First-principles data

tetragonal Sc-Zn-Ga compound Sc2ZnGa in #139 | r²SCAN | density: 5.05 g/cm³ | energy above competing phases: 6 meV/atom | cohesive energy: 3.64 eV/atom | states at Fermi level: 0.69 per eV per atom
elpasolite Rb2NaAlF6 in #225 | r²SCAN | density: 3.93 g/cm³ | energy above competing phases: -46 meV/atom | cohesive energy: 4.60 eV/atom
perovskite NdMnO3 | r2SCAN+U+rVV10 | density: 6.88 g/cm³ | energy above competing phases: -60 meV/atom | states at Fermi level: 0.03 per eV per atom
Mg2MnGa3 in Cmcm | r²SCAN | density: 5.11 g/cm³ | energy above competing phases: -10 meV/atom | cohesive energy: 2.73 eV/atom | states at Fermi level: 0.32 per eV per atom
hexagonal LiCdBO3 | r²SCAN | density: 4.56 g/cm³ | energy above competing phases: -19 meV/atom | cohesive energy: 5.04 eV/atom [experimental value: density 4.5 g/cm³ (hexagonal, single crystal)]
gamma-Sr2GeSe4 | r2SCAN+rVV10 | density: 4.66 g/cm³ | energy above competing phases: -12 meV/atom | cohesive energy: 4.19 eV/atom [experimental value: density 4.66 g/cm³ (orthorhombic, calculated from lattice parameters)]
triclinic lithium manganese iron oxide LiMnFe2O4 in #2 | r2SCAN+U | density: 5.08 g/cm³ | energy above competing phases: 33 meV/atom
tetragonal scandium vanadium nickel germanide ScVNi2Ge2 in #115 | r²SCAN | density: 6.57 g/cm³ | energy above competing phases: 33 meV/atom | cohesive energy: 4.88 eV/atom
hexagonal VCrGeC in #186 | r²SCAN | density: 6.56 g/cm³ | energy above competing phases: 29 meV/atom | cohesive energy: 5.20 eV/atom | states at Fermi level: 0.53 per eV per atom
rhombohedral hafnium zirconium nitride Hf2Zr3N in #166 | r²SCAN | density: 9.15 g/cm³ | energy above competing phases: 81 meV/atom | cohesive energy: 6.39 eV/atom | states at Fermi level: 1.03 per eV per atom
Be8BC3H in P4mm | r²SCAN | density: 2.30 g/cm³ | cohesive energy: 4.86 eV/atom
TlMgAlF6 in Imma | GGA-PBE | density: 4.70 g/cm³ | energy above competing phases: -23 meV/atom | cohesive energy: 4.72 eV/atom